Calculated properties

C32H24N2O14Rh2 (space group P-1)
functional: r²SCAN+rVV10
theoretical density: 1.82 g/cm^3

NiMn4O8 (space group C2/m)
functional: r²SCAN+U
theoretical density: 4.76 g/cm^3

C₆H₈MnN₂O₄S (space group Cmcm)
functional: r²SCAN+rVV10
theoretical density: 2.17 g/cm^3

TlFePuO6 (space group P-31c)
functional: r2SCAN meta-GGA
theoretical density: 8.55 g/cm^3

intermetallic CeRhSn (space group P6̄2m)
functional: r2SCAN meta-GGA
theoretical density: 9.13 g/cm^3

V₂WSe₄S₂ (space group P3m1)
functional: r²SCAN+rVV10
theoretical density: 6.08 g/cm^3

LaYC₃ (lanthanum yttrium carbide) (space group I2₁3)
functional: r2SCAN meta-GGA
theoretical density: 5.62 g/cm^3

intermetallic Pd₃Ag₄Au (space group Immm)
functional: r2SCAN meta-GGA
theoretical density: 12 g/cm^3

Sr₂Zr₂Sb₂OF₂ (space group I4/mmm)
functional: r2SCAN meta-GGA
theoretical density: 5.61 g/cm^3

Mg5Al9 (space group R-3m)
functional: r2SCAN meta-GGA
theoretical density: 2.27 g/cm^3

BaCa₂F₈ (barium calcium fluoride) (space group C2/m)
functional: r2SCAN meta-GGA
theoretical density: 3.79 g/cm^3

tysonite-type BiF₃
functional: r2SCAN meta-GGA
theoretical density: 8.60 g/cm^3
experiment: BiF3 (phase not stated): density = 8.25 g/cm³ (293 K)

Co2ZnGa (space group P4/mmm)
functional: r2SCAN meta-GGA
theoretical density: 8.91 g/cm^3

BaCrSe3 (space group C2221)
functional: r²SCAN+rVV10
remark: elastically unstable
theoretical density: 5.71 g/cm^3

BiCuSF2 (space group Cmcm)
functional: r2SCAN meta-GGA
theoretical density: 6.43 g/cm^3

C₁₄H₆CuN₇ (space group C222₁)
functional: r²SCAN+rVV10
remark: elastically unstable
theoretical density: 1.53 g/cm^3

intermetallic Ba₂Pd₄AgIn₃ (space group P4̄m2)
functional: r2SCAN meta-GGA
theoretical density: 7.86 g/cm^3

Ba₃RhO₆ (barium rhodium oxide) (space group C2/m)
functional: r2SCAN meta-GGA
theoretical density: 6.08 g/cm^3

NiSbBO₅ (space group C2/c)
functional: r²SCAN+U
theoretical density: 5.65 g/cm^3

MgNiCoO₄ (magnesium nickel cobalt oxide) (space group Imma)
functional: r²SCAN+U
theoretical density: 5.04 g/cm^3

Cu2MoO4 (space group Fd-3m)
functional: r2SCAN meta-GGA
remark: elastically unstable
theoretical density: 6.04 g/cm^3

Y₂Ge₃ (yttrium germanide) (space group P4/mbm)
functional: r2SCAN meta-GGA
theoretical density: 6.01 g/cm^3

intermetallic LaGa₅ (space group I4/mmm)
functional: r2SCAN meta-GGA
theoretical density: 6.62 g/cm^3

Ag₆(AsF₆)F₆ (space group R3̄)
functional: r2SCAN meta-GGA
theoretical density: 5.35 g/cm^3

BaAuScTe2Se (space group Cmcm)
functional: r²SCAN+rVV10
theoretical density: 7.03 g/cm^3

UGeTe (space group I4/mmm)
functional: r2SCAN meta-GGA
theoretical density: 9.48 g/cm^3
experiment: density = 9.81 g/cm³ (tetragonal, X-ray density)

intermetallic BaIn₂Sn₉ (space group R3̄m)
functional: r2SCAN meta-GGA
theoretical density: 6.48 g/cm^3

HgIn₂Te₂ (mercury indium telluride) (space group P2₁/m)
functional: r²SCAN+rVV10
remark: elastically unstable
theoretical density: 7.55 g/cm^3

Er5Tl3 (space group P63/mcm)
functional: r2SCAN meta-GGA
theoretical density: 10.8 g/cm^3

Ba₂Fe₁₁Ge₂O₂₂ (space group P3̄m1)
functional: r²SCAN+U
theoretical density: 5.41 g/cm^3

intermetallic ZnIn₆Sn₂ (space group C2/m)
functional: r2SCAN meta-GGA
theoretical density: 7.18 g/cm^3

SrTa₂V₂O₁₁ (strontium tantalum vanadium oxide) (space group Cm)
functional: r2SCAN meta-GGA
theoretical density: 5.09 g/cm^3